First-principles data

[HSE06] Sr2ZnCdO2Te2 [Cm]: calculated density = 5.288 g/cm³, mean nearest-neighbour (NN) spacing = 2.311 angstrom, lattice constant a = 14.30 angstrom, b-axis length = 4.288 angstrom, unit-cell parameter c = 6.561 angstrom, conventional unit-cell parameter β = 92.38 degrees